Calculated properties

Crystal & Space group & System & Theory & Result & observed \\
\hline
Co₆MgZn₆ & C2/m, no. 12 & rhodium-for-cobalt substitution (site 1 of 2), 1/12 substitution & HSE12 & density of states within about 0.4 eV of the Fermi energy 0.211 states/eV per atom; spin polarization around the Fermi energy 27.03 %; total spin magnetic moment of the cell 19.01 Bohr magnetons; largest local spin magnetic moment μ_spin 1.925 Bohr magnetons & - \\
AlLa₃Sn₂Tl₃ & Cm, no. 8 & - & SevenNet-0 (machine-learned potential) & isotropic shear modulus μ (Hill approximation) 10.19 GPa; Young's modulus E in the Hill approximation 28.55 GPa; highest zone-center phonon frequency of the computed cell 232.9 1/cm; Hill-averaged Poisson ratio 0.401; polycrystalline longitudinal sound velocity 2.782 km s⁻¹; aggregate shear-wave velocity VS 1.131 km s⁻¹ & - \\
ZnSe & R3m & (11-20) surface, 9.9 Å film & HSEsol & ionization potential (IP) 6.42 eV & ZnSe (phase not stated): ionisation energy 6.82 eV (photothreshold) \\
N₃NbTiZr & I4mm, no. 107 & (110) slab, d_slab = 6.6 Å & DFT-r2SCAN & theoretical VBM–CBM gap 0.00 eV & - \\
GeNiO₃ & R3̄, no. 148 & (0001) slab, d_slab = 4.5 Å & vdW-DF-cx & ionization potential (IP) 5.22 eV & - \\
Li2TlCl3 & - & (010) film, about 8 Å thick (on the ordered crystal's own axes), with In for the outermost Tl & DFT (LDA) & theoretical VBM–CBM gap 3.04 eV & - \\
CuF₄Pb & C2/m, no. 12 & (100) slab, d_slab = 11.7 Å & SevenNet-l3i5 (machine-learned potential) & surface formation energy 0.23 J m-2 & - \\
AuZn₅ & P2₁/m, no. 11 & (010) slab, d_slab = 12.0 Å & HSEsol & theoretical VBM–CBM gap 0.00 eV & - \\
disodium peroxide & Immm, no. 71 & (010) slab, d_slab = 14.5 Å & DFT-r2SCAN & ionization potential (IP) 4.03 eV & - \\
LaFI2 & - & Bi substituting for La in a sheet, 1 in 9 & DFT-PBEsol & electron affinity (EA) 3.69 eV & - \\
rutile titanium(IV) oxide & - & lutetium-for-titanium substitution, 1/8 substitution & SevenNet-0+D3(BJ) (machine-learned potential) & substitution energy E_sub 0.35 eV & - \\
HfN₃Zr₂ & P6̄m2, no. 187 & neutral missing zirconium atom (site 2 of 3), 48-atom simulation cell, with respect to the elemental phases & DFT-r2SCAN & E_form 4.21 eV & - \\